Computed values

r2SCAN+rVV10 with HSE06 band edges run on fcc Ag(110)/cubic SrF2(110), lattice match 4 (remark: this method failed a lab check: a barrier's change between two metals on one substrate) finished: electron injection barrier = 3.46 eV, hole injection barrier = 5.61 eV
r2SCAN+rVV10 run on rhombohedral B6As(0001) covered by monoclinic Pt6Si5(001), lattice match 2 finished: closest atomic contact across the interface = 1.98 Å, dipole-induced potential shift at the interface = 0.121 eV
r2SCAN+rVV10 run on R-3m Bi2Te3(0001) on F-43m GaSb(111)A finished: work of separation = 0.413 J/m^2, closest atomic contact across the interface = 2.94 Å, dipole-induced potential shift at the interface = -0.0732 eV
r2SCAN+rVV10 run on In(101) on ZrO2(−111) (baddeleyite structure) finished: interlayer distance at the interface = 2.22 Å
r2SCAN+rVV10 with HSE06 band edges run on P2/c ScTaO4(010) on P4/nmm LiOH(001) finished: valence band step from LiOH to ScTaO4 = 0.627 eV, conduction band step from LiOH to ScTaO4 = 0.233 eV
r2SCAN+rVV10 run on cubic SrTiO3(100) covered by orthorhombic Sr2Ta2O7(010), lattice match 2 finished: work of separation = 1.43 J/m^2, closest atomic contact across the interface = 2.10 Å, dipole-induced potential shift at the interface = -0.385 eV
r2SCAN+rVV10 with HSE06 band edges run on RuAl(110) on ZrO2(100) (polar orthorhombic hafnia structure) finished: electron injection barrier = 1.65 eV
r2SCAN+rVV10 run on P-3m1 PtSe2(0001) on R-3c Al2O3(0001) (remark: this method failed a lab check: work of separation) finished: work of separation = 0.470 J/m^2
r2SCAN meta-GGA run on Ti3Sn on amorphous ZrO2 (remark: a learned potential made the glass) finished: vacuum work function of the separated metal slab = 3.60 eV, rigid work of separation = 3.43 J/m^2
r2SCAN+rVV10 with HSE06 band edges run on ML HfS2/VSe2 (remark: this method failed a lab check: a barrier's change between two contacts, against spectra) finished: electron injection barrier = 0.392 eV, hole injection barrier = 1.66 eV
r2SCAN+rVV10 with HSE06 band edges run on I4/mmm In(110) on F-43m SiC(110) (remark: this method failed a lab check: a barrier's change between two metals on one substrate) finished: electron injection barrier = 0.611 eV, hole injection barrier = 1.61 eV [observed: In on SiC (6H): Schottky barrier for electrons 0.84 eV (300 K, n-type, I-V)]
r2SCAN meta-GGA run on TiGe2 on Ge(001) finished: interface energy E_int = 1.20 J/m^2